First-principles data

1. PdK2Br5 (#107): r2SCAN+rVV10 in-plane (ab) electron effective mass 0.53 m_0, conduction-band effective mass along c 4.0 m_0
2. ZrBa4As4 (#137): r2SCAN+rVV10 in-plane (ab) electron effective mass 0.69 m_0, conduction-band effective mass along c 0.96 m_0